Simulation summary

LiTl2MnCl5 [Cmc2_1, orthorhombic]
functional: DFT-HSE06
computed bandgap energy: 3.69 eV

Na2Li2CoTeO6 [C2]
functional: r2SCAN+U
computed bandgap energy: 2.65 eV

LaWMoSi2C [Pmmm]
functional: DFT-r2SCAN
computed bandgap energy: 0.00 eV

Ag3Sb4F24 [I-43d, cubic]
functional: DFT-r2SCAN
computed bandgap energy: 0.00 eV

BaSrMgWO6 [F-43m, cubic]
functional: DFT-HSE06
computed bandgap energy: 4.33 eV

TlTaSi3O9 [P-6c2, hexagonal]
functional: DFT-HSE06
computed bandgap energy: 5.69 eV

LaMg2H7 [P4_12_12, tetragonal]
functional: DFT-HSE06
computed bandgap energy: 3.44 eV

Cs2SrP2O6 [R-3m, rhombohedral]
functional: DFT-HSE06
computed bandgap energy: 6.37 eV

Na2Tl2PdO6 [C2/m]
functional: DFT-HSE06
computed bandgap energy: 2.74 eV

C12H12AgN3O5 [P-1, triclinic]
functional: DFT-HSE06
computed bandgap energy: 3.43 eV

Zr4MnBi2 [I4/mcm]
functional: DFT-r2SCAN
computed bandgap energy: 0.00 eV

Na3Nd2TmTe6 [C2/m, monoclinic]
functional: DFT-HSE06
remark: 4f levels left out
computed bandgap energy: 1.74 eV

Er2MgS4 [Fd-3m, cubic]
functional: DFT-HSE06
remark: 4f levels left out
computed bandgap energy: 2.80 eV
observed: Er2MgS4 (monoclinic): band gap = 2.38 eV (single crystal)

Na2(NH3)2B12H12 [P-3m1]
functional: DFT-HSE06
computed bandgap energy: 6.57 eV

K2NaCaCl5 [Cmc2_1, orthorhombic]
functional: DFT-HSE06
computed bandgap energy: 6.41 eV

ordered In0.5Al0.5S [C2/m, monoclinic]
functional: DFT-HSE06
computed bandgap energy: 2.05 eV

RbMnVCl6 [C2, monoclinic]
functional: DFT-HSE06
computed bandgap energy: 2.63 eV

KBi2Cl8 [Cmmm, orthorhombic]
functional: r2SCAN+rVV10
computed bandgap energy: 0.00 eV

Pd2ZrSn [P6_3/mmc, hexagonal]
functional: DFT-HSE06
computed bandgap energy: 0.00 eV

CsCoSbCl6 [P312]
functional: DFT-HSE06
computed bandgap energy: 3.48 eV

Ag2CuMgCl6 [P1, triclinic]
functional: DFT-HSE06
computed bandgap energy: 1.94 eV

Rb2PrSmSe4 [P2/m, monoclinic]
functional: DFT-HSE06
remark: 4f levels left out
computed bandgap energy: 2.64 eV

CsDyZnSe3 [Cmcm, orthorhombic]
functional: GW (G0W0@r2SCAN)
remark: 4f levels left out
computed bandgap energy: 3.80 eV

AgMnTe3 [R-3, rhombohedral]
functional: DFT-HSE06
computed bandgap energy: 0.00 eV

C6H5Cl3KNO5Ru [P-1, triclinic]
functional: DFT-HSE06
computed bandgap energy: 3.22 eV

C12H16BrNO3 [P-1, triclinic]
functional: r2SCAN+rVV10
computed bandgap energy: 3.86 eV

Mn2GeO4 [Pnma]
functional: DFT-HSE06
computed bandgap energy: 2.89 eV

CsNaNiH6 [P312, trigonal]
functional: DFT-HSE06
computed bandgap energy: 4.72 eV

RbLiGe [C2/m, monoclinic]
functional: DFT-HSE06
computed bandgap energy: 0.00 eV

BaTm2Te4 [Pnma]
functional: DFT-HSE06
remark: 4f levels left out
computed bandgap energy: 1.34 eV

K3PuV2O8 [P-3m1, trigonal]
functional: DFT-r2SCAN
computed bandgap energy: 0.64 eV

Li3Er2BiS6 [C2/m, monoclinic]
functional: DFT-HSE06
remark: 4f levels left out
computed bandgap energy: 3.28 eV